Calculated properties

At the B3LYP-D4/C-PCM level, the first intermediate in the aqueous cleavage of the Si-O bond of SiF3-OSiH3 (a cluster model of SiO2) by F⁻ with NH4⁺ (3 further explicit waters, etchant at 1 mol/L, its parts already together, associative path; at this point: adduct) shows a Si–O distance to the leaving group of 1.657 Å.
At the B3LYP-D4/C-PCM level, the first transition state in the aqueous cleavage of the Si-O bond of Si(OH)2F-OSiH3 (a cluster model of SiO2) by HO2⁻ (keeping its O-O bond) (3 further explicit waters, etchant at 1 mol/L, associative path; at this point: Si-O forms) shows a Si–O distance to the leaving group of 1.640 Å, an imaginary frequency magnitude of 151 cm^-1, a forming Si–O bond distance of 2.327 Å and an angle between the incoming and leaving groups at the reaction center of 83 degrees.